{"compound": "elementary step Mo(NH2)F* → MoF* + NH2* on the Mo/N termination of β-Mo2N(001)", "method": "rev-vdW-DF2", "remark": "this method missed its lab check", "activation barrier from the adsorbed reactant [eV]": 1.00}
{"compound": "reaction Si3H8* → SiH3SiH2* + SiH3* on Si-terminated MnP-type RhSi(011) (axes b < a < c)", "method": "optB88-vdW//rev-vdW-DF2", "remark": "the same calculation in rev-vdW-DF2 missed its lab check; it probably has a faster way to split; only an estimate, as no saddle converged", "activation barrier from the adsorbed reactant [eV]": 0.72, "energy of the transition state relative to the gas-phase reactant [eV]": -0.16}